* Ga4N2PAs (Pm): PBEsol shortest distance from P to its first shell of neighbours 2.251 Å, longest distance from P to its first shell of neighbours 2.382 Å
* GaAl3PAs3 (Cm, monoclinic): PBE shortest distance from P to its first shell of neighbours 2.393 Å, longest distance from P to its first shell of neighbours 2.416 Å
* ZnAl2P2I2 (C2, monoclinic): PBE shortest distance from P to its first shell of neighbours 2.310 Å, longest distance from P to its first shell of neighbours 2.317 Å
* caesium dihydrogen phosphate (P21/m, monoclinic): PBEsol shortest distance from P to its first shell of neighbours 1.517 Å, longest distance from P to its first shell of neighbours 1.575 Å